Calculated properties

Formula, Symmetry, System, Theory, Smallest nearest-neighbour separation between nickel atoms [Å], Minimum Ni–Co nearest-neighbor distance [Å], Minimum Ni–Si nearest-neighbor distance [Å], Smallest nearest-neighbour separation between cobalt atoms [Å], Minimum Co–Si nearest-neighbor distance [Å], Smallest nearest-neighbour separation between silicon atoms [Å]
CoSi2, Fm-3m, "randomly placed Ni atoms on Co sites, 5.8 per 100 lattice sites, or 17% of the Co sites", PBEsol, 3.74, 3.73, 2.30, 3.74, 2.26, 2.62